aluminium arsenide (space group F-43m, #216), perfect dislocation with an angle of 60° between Burgers vector and line direction, Burgers vector 1/2⟨110⟩, line along ⟨110⟩, glide plane (111), core structure: glide set, with a 5/7 ring and a single period, dipole array with cores 20 Å apart; r²SCAN (remark: not checked against measurements); shortest Al-As bond (at the Al core): 2.38 Å; longest Al-As bond (at the Al core): 2.64 Å; Al-Al bond length (at the Al core): 2.53 Å